- Al4As4GaInP2 in Cm: B3PW91 calculated band gap 2.39 eV
- Ca2Cu2Mg3 in C2/m: LDA calculated band gap 0.00 eV
- Sr2MgCd3 in Cm: r2SCAN calculated band gap 0.00 eV
- PtSiTi in P-62m: MGGAC calculated band gap 0.00 eV